A carbon-for-oxygen substitution adjacent to a calcium-for-hafnium substitution in monoclinic HfO₂ (global-minimum configuration found for each charge state) was studied in hybrid DFT (HSE06) (remark: the supercell may bias an open shell's anisotropy; not checked against measurements), where its formation energy relative to the unstrained crystal at -1.5% hydrostatic volume strain, charge -1, Fermi energy at the valence band edge equals 217 meV, its formation energy relative to the unstrained crystal at +1.5% hydrostatic volume strain, charge -1, Fermi energy at the valence band edge equals -197 meV, its strain-induced shift in formation energy under -2% in-plane biaxial strain on (001), q = -1, E_F = E_VBM equals 622 meV, its strain-induced shift in formation energy under +2% in-plane biaxial strain on (001), q = -1, E_F = E_VBM equals -601 meV, its change in defect formation energy at -1% strain under uniaxial stress along [100], charge state -1, Fermi level at the VBM equals 149 meV and its change in defect formation energy at +1% strain under uniaxial stress along [100], charge state -1, Fermi level at the VBM equals -155 meV. A gallium-for-silicon substitution adjacent to a sodium interstitial defect in low quartz (SiO₂) (global-minimum configuration found for each charge state) was studied in hybrid DFT (HSE06) (remark: the supercell may bias an open shell's anisotropy; not checked against measurements), where its formation energy relative to the unstrained crystal at -1.5% hydrostatic volume strain, charge +1, Fermi energy at the valence band edge equals 65 meV, its formation energy relative to the unstrained crystal at +1.5% hydrostatic volume strain, charge +1, Fermi energy at the valence band edge equals -56 meV, its strain-induced shift in formation energy under -2% in-plane biaxial strain on (001), q = +1, E_F = E_VBM equals 183 meV, its change in defect formation energy at -1% strain under uniaxial stress along [100] for charge state +1, most favorable orientation, Fermi level at the VBM equals -2 meV and its change in defect formation energy at +1% strain under uniaxial stress along [100] for charge state +1, most favorable orientation, Fermi level at the VBM equals -57 meV. Within hybrid DFT (HSE06), a carbon antisite on the silicon site adjacent to a carbon antisite on the silicon site in β-SiC (global-minimum configuration found for each charge state) (remark: the pair may not be bound; not checked against measurements) is found to have a change in defect formation energy at -1.5% volumetric strain under hydrostatic deformation, charge state 0 of -438 meV, a change in defect formation energy at +1.5% volumetric strain under hydrostatic deformation, charge state 0 of 423 meV, a strain-induced change in formation energy of the defect in charge state 0, most favourable orientation, (001) biaxial strain of -2% of -820 meV, a strain-induced change in formation energy of the defect in charge state 0, most favourable orientation, (001) biaxial strain of +2% of 728 meV, a ΔE_form (-1% strain, uniaxial stress ∥ [110], q = 0, most stable orientation) of -220 meV and a ΔE_form (+1% strain, uniaxial stress ∥ [110], q = 0, most stable orientation) of 193 meV. Within hybrid DFT (HSE06), a gallium antisite on the arsenic site adjacent to a lithium interstitial defect in GaAs (global-minimum configuration found for each charge state) is found to have a formation energy relative to the unstrained crystal at -1.5% hydrostatic volume strain, charge -1, Fermi energy at the valence band edge of 79 meV, a formation energy relative to the unstrained crystal at +1.5% hydrostatic volume strain, charge -1, Fermi energy at the valence band edge of -79 meV, a strain-induced change in formation energy of the defect in charge state -1 with the Fermi level at the valence band maximum, most favourable orientation, (001) biaxial strain of -2% of 40 meV, a strain-induced change in formation energy of the defect in charge state -1 with the Fermi level at the valence band maximum, most favourable orientation, (001) biaxial strain of +2% of -259 meV, a change in defect formation energy at -1% strain under uniaxial stress along [110] for charge state -1, most favorable orientation, Fermi level at the VBM of -36 meV and a change in defect formation energy at +1% strain under uniaxial stress along [110] for charge state -1, most favorable orientation, Fermi level at the VBM of -69 meV. A hafnium-for-aluminum substitution adjacent to a silicon-for-aluminum substitution in AlN (global-minimum configuration found for each charge state) was studied in hybrid DFT (HSE06) (remark: not checked against measurements), where its formation energy relative to the unstrained crystal at -1.5% hydrostatic volume strain, charge -1, Fermi energy at the valence band edge equals 244 meV, its formation energy relative to the unstrained crystal at +1.5% hydrostatic volume strain, charge -1, Fermi energy at the valence band edge equals -241 meV, its strain-induced shift in formation energy under -2% in-plane biaxial strain on (001), q = -1, E_F = E_VBM equals 541 meV, its strain-induced shift in formation energy under +2% in-plane biaxial strain on (001), q = -1, E_F = E_VBM equals -575 meV, its change in defect formation energy at -1% strain under uniaxial stress along [100] for charge state -1, most favorable orientation, Fermi level at the VBM equals 95 meV and its change in defect formation energy at +1% strain under uniaxial stress along [100] for charge state -1, most favorable orientation, Fermi level at the VBM equals -114 meV.